First-principles data

GGA-PBEsol gives CuInNi2 (No. 139) an elastic stiffness c13 of 149.3 GPa, an elastic stiffness c33 of 202.2 GPa, an elastic stiffness c44 of 93.89 GPa, a polarization-averaged intraband plasma energy of 5.982 eV, an ωp (basal plane) of 5.123 eV and a Drude plasma energy ħω_p along the c axis of 7.408 eV.
HSE predicts that L1₂-ordered AgPt3 (+0.8% biaxial strain in the (001) plane) has a lowest optical-branch frequency at the BZ center (negative for an imaginary mode) of 119.7 cm-1.